Simulation summary

1. Zr4RhCu in I422: r2SCAN reflectivity at 450 nm 55 %, reflectivity at 550 nm 60 %, reflectivity at 633 nm 62 %, reflectivity at 650 nm 62 %